r²SCAN predicts that a vacancy–hydrogen defect pair (V_Ga–H_i) in CuAu-I ordered In0.5Ga0.5As (In and Ga in alternate (001) planes (the real alloy is mostly random), charge -2, atom: As with 1 Ga at 2.42 Å and 2 In at 2.60 Å, 2.3 Å from the defect) has an As Bader charge q (ground state) of -0.57 e and a Bader charge difference Δq of As (defective minus pristine crystal) of 0.12 e.

r2SCAN (VASP) gives substitutional As on the C site at the (6,2) double Shockley stacking fault on the (0001) plane in SiC (silicon carbide) (space group P6_3mc, No. 186) (4H polytype, Zhdanov stacking sequence running towards the silicon face, in the +1 charge state) a Bader charge of As at the site nearest the fault plane of -1.9 e, a distance from As on the site closest to the fault plane to its nearest Si neighbor of 2.190 Å, an off-center displacement of As at the site closest to the fault plane of 0.01 Å, an arsenic Bader net charge away from the fault (bulk-like site) of -1.9 e, a d_min(As–Si) far from the fault of 2.195 Å and an off-center displacement of As far from the fault of 0.04 Å.